CoPt2Ni8 in C2/m, no. 12 by GGA-PBEsol → net moment 0.7 μB/atom
InCdCrBr6 in P312 by mTASK → net moment 0.3 μB/atom
TiAg in Fd-3m, no. 227 by HSE12s → net moment 1.0 μB/atom
CsCrP2S7 in C2, no. 5 by LDA+U → net moment 0.3 μB/atom
CdMnS2 in Cm, no. 8 by r2SCAN meta-GGA → net moment 0.0 μB/atom
LaRh2O6 in P-31m, no. 162 by GGA-PBEsol → net moment 0.3 μB/atom
NiCo6Ag in P4/mmm, no. 123, at p = 9 GPa by r2SCAN meta-GGA → net moment 1.5 μB/atom
Cu2FeAlO4 in P-3m1 by GAM → net moment 0.6 μB/atom
RhFe7 in Fm-3m, no. 225, in the unit cell of RhNi7 by r2SCAN-L → net moment 2.2 μB/atom
CoAu5 in P4/mmm, no. 123, (001)-plane biaxial strain: +0.75% by r2SCAN+rVV10 → net moment 0.3 μB/atom
TiTaO4 in P2/c, no. 13 by r2SCAN+rVV10 → net moment 0.2 μB/atom
CoPt in P-3m1, no. 164 by PBEsol+SOC → net moment 1.0 μB/atom; vs expt.: CoPt (L1_0, P4/mmm): saturation moment per atom 0.95 μB (sample only partially ordered, neutron diffraction)
W2Mn3Au in P6_3/mmc, no. 194 by GGA-PBEsol → net moment 0.2 μB/atom
Mn2PtAl3 in Pmmm, no. 47, udud magnetic order by HSE06 hybrid DFT → net moment 0.0 μB/atom
CrCo2PdN in P4/mmm, no. 123 by DFT-LDA → net moment 0.5 μB/atom
MnPd3 in P63/mmc by r2SCAN meta-GGA → net moment 1.3 μB/atom
MnAl2TiO6 in R3 by BLYP+U (remark: not the ground state) → net moment 0.5 μB/atom
MoCo5 in Cmmm, no. 65, (100)-plane biaxial strain: -3% by r2SCAN meta-GGA → net moment 1.1 μB/atom
TiAlO3 in Pnma, no. 62, (001)-plane biaxial strain: +4.5% by WC → net moment 0.2 μB/atom
orthorhombic NdGaO3, (001)-plane biaxial strain: +1% by GGA-PBEsol → net moment 0.6 μB/atom
RuCo3GeSi3 in R3, no. 146, -3% biaxial strain in (0001), no Poisson relaxation by r2SCAN meta-GGA → net moment 0.1 μB/atom
VMo2TaSe8 in P3m1, no. 156 by HSE06 hybrid DFT → net moment 0.1 μB/atom
Ti3VRu2Si4 in Amm2, no. 38 by TM → net moment 0.1 μB/atom
TaRhCoZn in F-43m, +3.6% biaxial strain in the (110) plane by TM → net moment 0.3 μB/atom